amorphous In-Ga-Zn oxide (In:Ga:Zn = 1:3:2), In atom (with a share of the trapped electrons; neighbours O at 2.28, 2.31, 2.48 and 2.55 Å; nearest metal Zn at 3.18 Å; 3.47 Å from the defect) at interstitial H (charge -1; as a hydroxyl; nearest metals Zn at 2.2 Å, Ga at 2.5 Å, Ga at 2.7 Å, In at 2.8 Å and Ga at 3.0 Å) | HSE06 ΔSCF on r2SCAN geometries (remark: not checked against measurements; a learned potential made the glass; it may ionize in a larger cell; metals trap two of the electrons, and in HSE06 such forms are almost never as stable as charge +1; includes a lasting rearrangement of the glass; without the cell's charged background, about 0.2 eV higher per unit of positive charge) | E_B(In 3d) − ⟨E_B(In 3d, defect-free film)⟩ -0.94 eV
solid Ti(C7H7)(C5H5) (C7H7 has SMILES C1=CC=C[CH-]C=C1), molecular crystal, space group Pnma, 4 formula units per primitive cell, hypothetical packing copied from the Zr analogue | rev-vdW-DF2 (remark: this method missed its lab check on differences between like compounds) | ZPE correction to the sublimation energy -3.2 kJ mol⁻¹
single copper adatom on Co(0001) whose surface layer is a quarter Ir | transition-state theory on r2SCAN+rVV10 with RPBE's prefactor (remark: not checked against measurements; the added element's arrangement is assumed; only a scale, as the barrier is under 3 kT) | site-to-site jump frequency per path along the easiest direction at 250 °C 1.4e+11 s⁻¹ | site-to-site jump frequency per path along the easiest direction at 400 °C 2.4e+11 s⁻¹
CH3C(CH)NCCH(ads) on CoSi(100) with Co/Si termination | r2SCAN+rVV10//rev-vdW-DF2 (remark: the same calculation in rev-vdW-DF2 missed its lab check; the slab's lower magnetic state isn't used) | reaction energy to form it from the gases CH4, NH3 and H2 6.52 eV
wurtzite aluminum nitride, C_Al center, charge -2, spin 1/2, about Cs symmetry, nucleus: Al with 4 N at 1.88 to 1.95 Å, 3.15 Å from the atom with the most spin, mean of 2 alike | r2SCAN on HSE06 geometries (remark: this charge is never the stable one; the isotropic part lacks core polarization) | ²⁷Al isotropic hyperfine coupling constant 45.9 MHz | axial hyperfine coupling constant b of ²⁷Al with A∥ = a + 2b 2.68 MHz
Ga2O3 in the amorphous phase, H atom (of a hydroxyl; nearest O at 1.006 and 1.57 Å; its O has Ga at 1.84 Å (which has 4 O), Ga at 1.87 Å (5 O)) at interstitial H (charge +1; as a hydroxyl; nearest metals Ga at 2.3 Å, Ga at 2.4 Å, Ga at 2.4 Å, Ga at 2.8 Å and Ga at 3.0 Å) | HSE06 on r2SCAN geometries (remark: such values missed their lab check, which had only other elements; a learned potential made the glass) | ²H C_Q 0.178 MHz | electric-field-gradient (EFG) asymmetry η 0.11
amorphous 3:1:1 indium-gallium-zinc oxide, O atom (bonded to 3 In and 1 Zn; to 4 In without the defect; 3.69 Å from the defect) at interstitial H (charge -1; as a hydroxyl; nearest metals In at 2.7 Å, In at 2.8 Å, In at 2.9 Å, Ga at 2.9 Å and Zn at 3.1 Å) | r2SCAN (remark: such values missed their lab check; a learned potential made the glass; it may ionize in a larger cell; metals trap two of the electrons, and in HSE06 such forms are almost never as stable as charge +1; includes a lasting rearrangement of the glass) | NQCC C_Q for ¹⁷O -2.08 MHz | electric-field-gradient (EFG) asymmetry η 0.86
a shorted capacitor of polar (Pca21) Hf0.5Zr0.5O2 (001) between W(110) electrodes, 8 cation planes thick, ordered alloy, bcc W strained to fit the film, abrupt single-domain model, polarization counted from cubic fluorite, with 1/2 F added for each outermost cation at its top interface, polarized away from the top interface | LDA on r2SCAN+rVV10 geometries (remark: not checked against measurements; includes any change in the interface's reconstruction) | energy change from the stoichiometric interface (relative to F2 at 0 K, uncorrected) -3.97 eV per F added
Ga-doped SiGe (F-43m, 7.3×10²⁰ cm⁻³, 3.12% of Ge sites substituted), long-range-ordered alloy, regularly spaced neutral dopants, constrained to the pristine r2SCAN cell, no SO coupling | TASK on r2SCAN geometries (remark: the same calculation in HSE06 missed its lab check) | optical hole mass with E_F shifted rigidly in the undoped host bands to give the same hole count 0.293 m_e | unscreened plasma energy of the undoped host in the rigid-band approximation at the same hole concentration 1.86 eV
dissociative electron attachment to gas-phase TiF3Cl yielding Cl⁻ and TiF3 | r2SCAN-D4//ωB97X-D3(BJ) (remark: not checked against measurements) | thermochemical onset at 0 K 0.81 eV
monoclinic hafnium oxide (P21/c), C interstitial migration, path: the lowest for long-range travel within one plane, charge -2 | PBEsol (remark: a rival form or path lies close; not checked against measurements) | lowest eigenvalue of the saddle-point elastic dipole tensor relative to the orientation-averaged ground state (positive for lattice expansion) -4.9 eV | middle principal value of the elastic dipole difference between the transition state and the orientational average of the ground state, positive for expansion 0.6 eV | ΔP_max, largest principal elastic dipole of the transition state after subtracting the orientation-averaged ground-state dipole (positive for dilatation of the crystal) 12.2 eV
bare TiN(100), ordered monolayer of the thiol C4H10S (R-SH → RS* + ½ H2, R = butyl), 3.2 molecules per nm², 2 per cell | rev-vdW-DF2 (remark: this kind of calculation missed its lab check) | SAM thickness (uncoated surface's top atom to molecules' top atom, H atoms excluded) 5.0 Å